DFT results

Li₂SrAs₂ in I4/mmm
functional: r2SCAN meta-GGA
E_f: -1.0 eV per atom

KBi₂ in P6₃/mmc
functional: r2SCAN meta-GGA
net spin moment: 0.0 μB/atom